Computed values

With DFT-HSE06, we obtain for MnNi₅Al (space group P4/mmm) (remark: not the ground state; doubtful: it relaxed to a cell whose proportions differ from the given one's by over 8%) a heat of formation of -0.1 eV atom⁻¹.